First-principles data

* amorphous 3:2:1 indium-gallium-zinc oxide, O atom (neighbours Ga at 1.91 Å (which has 4 O), Ga at 2.02 Å (6 O), In at 2.16 Å (4 O), In at 2.29 Å (6 O); 2.45 Å from the defect) at interstitial H (charge -1; as H on metal; nearest metals Ga at 1.7 Å, In at 2.1 Å, In at 2.1 Å, In at 2.9 Å and Ga at 3.2 Å): LAK ΔSCF on r2SCAN geometries (remark: not checked against measurements; a learned potential made the glass; usually not the lowest form at this charge; without the cell's charged background, about 0.2 eV higher per unit of positive charge) O 1s core-level binding energy shift relative to the O average in the defect-free film 0.12 eV
* Hf in P6_3/mmc, No. 194, Rh_Hf at the (0001) I2 stacking fault: PBEsol on r2SCAN geometries (remark: not checked against measurements; a lower structure may be missing) segregation energy at the site closest to the fault plane (negative = bound) -0.033 eV, E_seg at the most stable site near the fault, negative for binding -0.170 eV
* a free-standing (100) film of 6 cation layers cut from polar orthorhombic (Pca21) HfO2, polar axis c, with 1 × (3 O replaced by 2 N) on each face per 25 Å² cell: HSE06 on r2SCAN+rVV10 geometries (remark: not checked against measurements; the k-mesh can miss a band edge) electron affinity E_vac − EC (bulk EC, avg. of both faces) 2.84 eV
* Ru in P6_3/mmc, No. 194, free-standing (11-20) nanofilm (thickness 0.68 nm), thickness: 5 atomic layers, adsorbate: H (ordered, top side only), coverage: 5 atoms/nm²: r²SCAN (remark: magnetic here, unlike the bulk, perhaps spuriously; functionals differ widely on its moments) maximum magnetic moment per atomic site 1.08 μB, lowest site magnetic moment (largest moment taken as positive) -1.00 μB, net total of the atom-resolved magnetic moments (11-atom cell) 0.12 μB